DFT-r2SCAN predicts that K₂TcFCl₅ (I4mm, No. 107) has a formation energy from the elements of -1.66 eV/atom.
DFT-r2SCAN predicts that WRu₂Co intermetallic (Pmm2, No. 25) has a formation energy from the elements of 0.05 eV/atom.
DFT-r2SCAN predicts that Ba2Mg4Cu2ZnCd (P4mm) has a formation energy from the elements of -0.09 eV/atom.
DFT-PBEsol predicts that Fe5GaAl2 (P42/mmc) has a formation energy from the elements of -0.23 eV/atom.